First-principles data

Bi$_{2}$TeO$_{6}$ (P2$_{1}$/c, monoclinic) / r²SCAN / electron polaron mass: 3.0 m_e